First-principles data

## free-standing ZrO2 slab (parent phase: polar orthorhombic Pca21, orientation: (001), cation layers: 6), polar axis c, each side gains 3 H2O for every 27 Å² cell, face names follow the film's polarization when cut
r2SCAN+rVV10 results
remark: not checked against measurements; the film left that phase as it relaxed, and what it became depends on the search
ECN of cation layer 1 from the P+ surface: 6.7
ECN of cation layer 2 from the P+ surface: 6.7
ECN of cation layer 3 from the P+ surface: 6.7
ECN of cation layer 4 from the P+ surface: 6.7
ECN of cation layer 5 from the P+ surface: 6.7
ECN of cation layer 6 from the P+ surface: 6.7

## unsupported 12-cation-layer Hf0.5Zr0.5O2 (112) slab cleaved from the tetragonal P42/nmc phase, pristine surface, alternating planes of hafnium and zirconium, indexed using lattice parameters 3.6, 3.6 and 5.2 Å
r2SCAN+rVV10 results
remark: not checked against measurements; it may have no barrier to the lower form; only metastable
effective coordination number in cation layer 1 from the surface, averaged over both faces: 5.2
effective coordination number in cation layer 2 from the surface, averaged over both faces: 5.9
effective coordination number in cation layer 3 from the surface, averaged over both faces: 6.6
effective coordination number in cation layer 4 from the surface, averaged over both faces: 6.4
effective coordination number in cation layer 5 from the surface, averaged over both faces: 6.7
effective coordination number in cation layer 6 from the surface, averaged over both faces: 6.7

## m-HfO2 (011) slab in vacuum (P21/c, 8 cation layers), 37 Å² surface cell with 3 O chemisorbed on each side of the slab in a peroxide configuration
r2SCAN+rVV10 results
remark: not checked against measurements
layer-resolved ECoN, cation layer 1 from the higher-E_vac surface: 7.2
layer-resolved ECoN, cation layer 2 from the higher-E_vac surface: 6.5
layer-resolved ECoN, cation layer 3 from the higher-E_vac surface: 6.8
layer-resolved ECoN, cation layer 4 from the higher-E_vac surface: 6.7
layer-resolved ECoN, cation layer 5 from the higher-E_vac surface: 6.7
layer-resolved ECoN, cation layer 6 from the higher-E_vac surface: 6.8

## free-standing brookite TiO2(001) slab with 5 cation layers, orientation given in the axes of a 9.2 × 5.4 × 5.1 Å cell, both faces clean
r2SCAN+rVV10 results
remark: not checked against measurements
effective coordination number in cation layer 1 from the surface, averaged over both faces: 4.2
effective coordination number in cation layer 2 from the surface, averaged over both faces: 5.1
effective coordination number in cation layer 3 from the surface, averaged over both faces: 5.7

## (001)-oriented freestanding β-Ga2O3 (C2/m) film 6 cation layers thick, 2×1 slab supercell, top and bottom each binding 5 H2O per 37 Å² cell, (hkl) in the 12.2 × 3.0 × 5.8 Å setting
r2SCAN+rVV10 results
remark: not checked against measurements
effective coordination number in cation layer 1 from the surface, averaged over both faces: 4.9
effective coordination number in cation layer 2 from the surface, averaged over both faces: 4.9
effective coordination number in cation layer 3 from the surface, averaged over both faces: 4.9